First-principles data

monoclinic GeIBr2 (No. 12), at 1 GPa / HSE06+D3 / d_max from Ge to its first coordination shell 2.483 Å / (V − V0)/V0 -13.70 %
Sn3Cd4SeTe6 (C2/m) / r2SCAN meta-GGA / DOS near EF (about ±0.4 eV) 0.168 states/eV per atom
orthorhombic Hf2TiVO8 (No. 25), at 3 GPa / HSE06 hybrid DFT / largest single-site spin moment (m_max) 0.984 μ_B
NbV4Co (F-43m) / r2SCAN meta-GGA (remark: doubtful) / polycrystalline P-wave velocity 5.987 km s⁻¹ / S-wave velocity of the polycrystalline material 2.801 km s⁻¹ / Debye characteristic temperature from elastic data 389.0 K
rhombohedral Ta5C3P2 (No. 166) / HSE06 hybrid DFT / calculated VBM–CBM gap 0.00 eV
rhombohedral Sr3Sc4O9 (No. 146) / SevenNet-0+D3(BJ) (machine-learned potential) / ΔEf -3.39 eV atom⁻¹
MnRuPtGa (R3m) / r2SCAN meta-GGA / DOS near EF (about ±0.4 eV) 0.466 states/eV per atom / largest single-site spin moment (m_max) 3.920 μ_B
MgAl2SnO6 (P-3m1), at 1.5 GPa / HSE06+D3 / average volume per atom 10.9 Å³/atom